First-principles data

a-Al$_{2}$O$_{3}$ with F coverage of 7.2 nm⁻², surface Al atom (bonded to 2 F and 2 O, and to Cl of the adsorbate; 0.1 Å below the adsorbate-free surface's top heavy atom) beside intact adsorbed BCl3, coverage 0.90 × 10¹⁴ cm⁻²
functional: PBEsol ΔSCF on r2SCAN+rVV10 geometries
remark: its lab check passed, but had no case like this; one small patch, and a learned potential made the glass; the surface is metastable, as it has a lower form; partly dissociated, with a bond stretched by over 18%; at best metastable, as a reacted form is lower; a bond of the surface opens
Al 2p3/2 core-level shift with respect to the substrate line: 0.10 eV